First-principles data

Task: estimate the r²SCAN result for the 151Eu Mössbauer parameters of CeEu2TaO6 (space group P2_1/c).
Answer: δ(Eu) relative to EuF3 -11.8 mm/s, electric quadrupole interaction parameter eQV_zz for europium -15.51 mm/s, zz component of the Eu electric-field-gradient tensor in its principal axis system -12.3 ×10²¹ V/m² and EFG asymmetry (Eu) 0.55

Q: What does r²SCAN give for TlAlSn2F8 (space group P-1)?
A: The electron band mass is 1.30 mₑ.

Q: What does r²SCAN give for Ag6Zn3Al (space group P2_1/m)?
A: The formation enthalpy is -0.03 eV/atom.

Q: What does r2SCAN+U give for FeAl(BO3)2 (space group R-3)?
A: The magnetization M is 0.00 Bohr magnetons per atom.

Task: estimate the r²SCAN result for LaPd3Pt2 (space group P6/mmm).
Answer: ε1 at 633 nm -4.8 and Im(ε) at 633 nm 26

Task: estimate the r²SCAN result for Tl2PbOsO6 (space group R-3).
Answer: formation enthalpy -1.01 eV/atom

Task: estimate the r²SCAN result for potassium plumbate (space group P6_3/mcm).
Answer: average QTAIM atomic volume of K 18.1 Å3, average QTAIM atomic volume of Pb 15.0 Å3 and average QTAIM atomic volume of O 15.3 Å3

Q: What does r2SCAN + spin-orbit coupling give for BaZnGeSe4 (space group Ama2)?
A: The magnitude of the valence-band spin splitting is 0.00 meV and the conduction band spin-splitting energy is 0.00 meV.